{"formula": "CuCNSe", "sg": "P6₃mc, #186", "xc": "PBEsol", "static dielectric constant": 5.8}
{"formula": "antiferroelectric KCN", "measured": "KCN (Fm-3m): refractive index = 1.41 (single crystal, at 589 nm, 298 K)", "xc": "HSE06+BSE", "binding energy of the lowest direct exciton [eV]": 3.262, "energy of the lowest bright exciton [eV]": 3.894, "refractive index at 589 nm with excitons": 1.552}
{"formula": "Ga₃P₂As", "sg": "P3m1, #156", "case": "(0001) biaxial strain, ε = -1.5%", "xc": "PET-OMAD-S (machine-learned potential)", "energy relative to the unstrained cell [meV/atom]": 5.052, "mean in-plane stress, positive in tension [GPa]": -2.644}
{"formula": "MgCdMn₄Te₆", "sg": "P3m1, #156", "xc": "HSE06", "remark": "not the ground state", "net magnetic moment [μB/atom]": 1.67}
{"formula": "Al₅P₂AsSb₂", "sg": "R3m, #160", "xc": "r2SCAN", "hole mass (harmonic mean over directions) [m_e]": 0.297}
{"formula": "NbRh", "sg": "P2/m", "xc": "optB88-vdW", "density of states within about 0.2 eV of the Fermi level [states/eV per atom]": 1.019}
{"formula": "YRh₂Zn₃", "sg": "P6/mmm, #191", "xc": "r2SCAN+rVV10", "volume [Å³/atom]": 16.3}
{"formula": "V₂AlO", "sg": "P6₃/mmc, #194", "xc": "PBEsol", "lowest optical phonon at the zone centre (negative if imaginary) [cm⁻¹]": 101.7, "resistivity from phonons at 300 K (in the basal plane) [μΩ cm]": 33.86, "resistivity from phonons at 300 K (along c) [μΩ cm]": 306.3, "electron-phonon coupling constant λ": 0.338, "electrons' mean free path at 300 K [nm]": 3.342}
{"formula": "La3BiS3", "sg": "C2/m", "xc": "r2SCAN", "remark": "without LO-TO splitting", "highest zone-center phonon frequency [cm-1]": 309}
{"formula": "W₃Pt₆Co₂Cu", "sg": "Cmmm, #65", "xc": "r2SCAN", "density [g/cm³]": 18.22, "mean distance to the nearest neighbour [Å]": 2.703, "lattice constant a [Å]": 3.898, "lattice constant b [Å]": 11.68, "lattice constant c [Å]": 7.617, "mean distance from Cu to its 12 nearest neighbours [Å]": 2.720}
{"formula": "W2IrNiCu2Al2", "sg": "P-4m2", "xc": "PET-OMat-S (machine-learned potential)", "remark": "doubtful: it relaxed to a cell whose proportions differ from the given one's by over 8%; without LO-TO splitting", "highest zone-center phonon frequency [cm-1]": 323}
{"formula": "Y₃ScO", "sg": "Pm3̄m, #221", "xc": "HSE06", "lowest optical phonon at the zone centre (negative if imaginary) [cm⁻¹]": 142.5}